Computed values

Calculations on a BaZn2Sb2(010) slab (Pnma, #62) (film thickness 9.0 Å) with DFT-LDA yield a CBM depth below vacuum of 2.86 eV. With HSE, we obtain for neutral antisite Zn on the Y sublattice in YPt2Zn (P4/mmm, #123) (pure-element reservoirs, 32-atom supercell) (remark: doubtful: it includes the strain energy of another functional's geometry) a defect formation energy of 2.06 eV. With AM05, we obtain for Pd15WAl32 (Im-3m, #229) (remark: doubtful) a density of states N(E) averaged over approximately EF ± 0.4 eV of 0.375 states/eV per atom. Calculations on an ordered Zr0.4Ti0.6N(010) slab (Immm, #71) (film thickness 6.6 Å) with HISS (remark: doubtful: it includes the strain energy of another functional's geometry) yield a surface energy of 1.49 J m-2. With SG4, we obtain for Ge substituting for Ga (site 1 of 2) in In4Ga2PAs5 (Pm) (25% Ge) a calculated E_gap (HOMO-LUMO) of 0.000 eV. With optB88-vdW, we obtain for a Rh-for-Pt substitution in A15 Nb3Pt (Pm-3n, #223) (on 1 of 8 sublattice sites) a density of states N(E) averaged over approximately EF ± 0.4 eV of 1.108 states/eV per atom. With vdW-DF3-opt1, we obtain for a SrPtH4(001) slab (Immm, #71) (film thickness 3.5 Å) a CBM depth below vacuum of 4.28 eV. Calculations on HfZrSiGeO8 (I-4m2, #119) with GGA-PBEsol yield an E_form of -2.98 eV/atom.